rhombohedral HfP2Sc in #166, (10-10) surface, t_film = 5.3 Å; optB88-vdW; electron work function: 4.5 eV
tetragonal La2Sn2Sr in #127, (100) surface, t_film = 13.5 Å; MACE-MPA-0 (machine-learned potential); specific surface energy: 0.8 J/m²
trigonal Hg2MgS8Zn5 in #156; r2SCANh; computed widest band gap in the vicinity of the Fermi level: 1.697 eV; computed energy gap between occupied and unoccupied states: 1.697 eV
orthorhombic O4SbTl in #65, (010) surface, t_film = 10.8 Å; HSE06; VBM depth below vacuum: 8.4 eV
monoclinic SSb2W in #12, (010) surface, t_film = 7.9 Å; r2SCAN+SOC; electron work function: 4.4 eV
tetragonal Ag2Si2Tb in #139; HSE06; DOS within ~0.2 eV of E_F: 0.168 states/eV per atom; spin polarisation in the vicinity of the Fermi level: -0.25 %; maximum spin magnetic moment on a single atom: 6.078 μ_B
tetragonal HfN5Y4 in #87, S_N defect (next to 2 Hf and 4 Y), 1 out of 15; r2SCAN+rVV10; substitution energy E_sub: 0.9 eV
monoclinic Au2Ba7In2 in #12, neutral Va_Ba defect (site 1 of 3), supercell size: 33 atoms, reference: pure elements; HSE06 (remark: doubtful: it includes the strain energy of another functional's geometry); energy of formation: 1.4 eV